Computed values

According to PET-OMat-S (machine-learned potential), Mg3ZnSe3Te (space group Pm) (on the lattice of Cd3ZnSe3Te) (remark: without LO-TO splitting) has a highest zone-center phonon of 263 cm-1. At the HSE06 level, ordered TlCd₀.₅Zn₀.₅F₃ (space group No. 123) (P = 4 GPa) shows a theoretical band gap of 5.07 eV. At the BEEF-vdW level, Ti₂CAs (space group No. 194) shows a volume of 13.4 Å³/atom. According to PBEsol, NaGaGeO₄ (space group No. 82) has a volume of 14.4 Å³/atom. At the LDA level, BaSrAl4O8 (space group P-31m) shows a theoretical smallest direct gap of 4.401 eV. At the HSE06 level, SrPbSSe (space group No. 123) shows a lattice constant a of 4.333 Å, a lattice constant c of 6.093 Å, a density of 5.891 g/cm³ and a mean distance to the nearest neighbour of 3.046 Å. At the PET-OMat-S (machine-learned potential) level, In₄Ni₄BiSb₃ (space group No. 215) shows a formation energy of -0.11 eV/atom. At the HSE12 level, ordered Ge₀.₂Si₀.₈ (space group No. 74) shows a theoretical band gap of 1.27 eV. Measurements on Ge0.2Si0.8 (alloy, amorphous) find an optical gap of 1.62 eV (film, hydrogenated (a-Si1-xGex:H), glow discharge). According to r2SCAN+D3(BJ), H₂As₂ZrO₆ (space group No. 147) has a density of 3.941 g/cm³, a mean distance to the nearest neighbour of 1.647 Å, a lattice constant a of 5.428 Å and a mean distance from As to its 4 nearest neighbours of 1.632 Å. According to PBEsol, MgHg4Se4Te (space group I-4m2) has a formation energy of -0.38 eV/atom. According to LDA+U, LaPrPt₁₀ (space group No. 71) has a magnetic moment of 0.17 μB/atom. At the SCAN level, CaPt₃B₂ (space group No. 191) (remark: doubtful: it includes the strain energy of another functional's geometry) shows a formation energy of -0.72 eV/atom. At the BEEF-vdW level, Pb₃Se₄ (space group No. 12) (remark: doubtful: it includes the strain energy of another functional's geometry) shows a formation energy of -0.33 eV/atom. At the r2SCAN level, BeMg3S4 (space group P-43m) shows an electron effective mass of 0.42 m_e. At the DD-r2SCANH level, CaMgGe (space group No. 216) (at the lattice parameters of CaMgSi) shows a theoretical band gap of 1.21 eV. At the HSE06+D3(BJ) level, ZrPtS3Te (space group P3m1) (+0.5% biaxial strain in the (0001) plane) shows a volume of 21.4 Å³/atom. At the r2SCAN+D3(BJ) level, VMoNbS₆ (space group No. 8) (remark: without LO-TO splitting) shows a highest zone-center phonon of 425 cm-1. At the PBEsol level, Nb₂TiMo (space group No. 225) shows a density of states within about 0.2 eV of the Fermi level of 1.451 states/eV per atom, a mean Fermi velocity of 4.487 10⁵ m/s, a shear modulus (Hill average) of 38.44 GPa, a Young's modulus (Hill average) of 107.9 GPa, an elastic constant C11 of 266.2 GPa and an elastic constant C12 of 145.1 GPa. At the HSE03 level, Sn2SSe (space group I41/amd) (at 2 GPa) shows a volume of 25.1 Å³/atom. According to GW (G0W0@HSE06), AlBN₂ (space group No. 7) (uniaxial strain ∥ [001]: +0.5%) has a theoretical smallest direct gap of 5.017 eV. At the HSE06 level, Ca2Ag2SeTeF2 (space group P4mm) shows a density of 5.670 g/cm³, a mean distance to the nearest neighbour of 2.599 Å, a lattice constant a of 4.097 Å, a lattice constant c of 9.430 Å and a mean distance from the Ca site to its 4 nearest neighbours of 2.394 Å. According to rigid-ion Morse (force field), GdCuO₂ (space group No. 194) (P = 4.5 GPa) (remark: doubtful: it relaxed to a cell whose proportions differ from the given one's by over 8%) has a lowest optical phonon at the zone centre (negative if imaginary) of -38.71 cm⁻¹. According to PBEsol, Ba₂LaTaSe₆ (space group No. 148) has a hole mass (harmonic mean over directions) of 0.322 m_e, an elastic constant C11 of 87.83 GPa, an elastic constant C12 of 51.83 GPa, an elastic constant C13 of 33.38 GPa and an elastic constant C33 of 58.57 GPa. At the r2SCAN level, MnCoPtAl (space group No. 216) shows a magnetic moment of 1.25 μB/atom.